Computed values

CaRuC (calcium ruthenium carbide) (P4/nmm, #129), at 1.5 GPa by DFT (PBEsol) → atomic volume 18.0 Å3/atom
Mg5NiIn (P4/mmm), +1.5% biaxial strain in the (001) plane by TPSS → atomic volume 20.8 Å3/atom
SnGeSi4C4 (Cm, #8), (010)-plane biaxial strain: -1.2% by DFT (r2SCAN) → a-axis lattice constant 17.17 Å, unit-cell parameter b 3.292 Å, unit cell dimension c 4.729 Å, calculated density 4.535 g/cm3, average nearest-neighbor distance 1.948 Å, shortest Ge–neighbor distance in the first coordination shell 2.267 Å
Li-V-Pt-Zn compound LiVPtZn (F-43m, #216), using the LiNbPtZn cell parameters by hybrid DFT (HSE06) (remark: doubtful: a missing or small moment may come from starting with too little spin, or none) → bulk modulus B 100 GPa